First-principles data

1. 4H-SiC, Mg_Si–V_C complex, 4H polytype, charge +1, spin 1/2, on the hexagonal site of Si and the quasi-cubic site of C, about C1 symmetry, nucleus: Mg with 3 C at 2.08 to 2.21 Å, part of the defect, 2.21 Å from the atom with the most spin: hybrid DFT (HSE06) (remark: the isotropic part lacks core polarization) principal ²⁵Mg hyperfine value (smallest in size) 2.08 MHz, principal ²⁵Mg hyperfine value (middle in size) 12.1 MHz, principal ²⁵Mg hyperfine value (largest in size) 12.6 MHz
2. wurtzite GaN (space group P63mc), Mg on Ga's site next to a vacancy of N, charge +1, spin 1/2, about Cs symmetry, nucleus: Mg with 3 N at 1.99 to 2.01 Å, part of the defect, 3.44 Å from the atom with the most spin: hybrid DFT (HSE06) (remark: this charge is never the stable one; the isotropic part lacks core polarization) principal ²⁵Mg hyperfine value (smallest in size) -3.29 MHz, principal ²⁵Mg hyperfine value (middle in size) -3.31 MHz, principal ²⁵Mg hyperfine value (largest in size) -7.47 MHz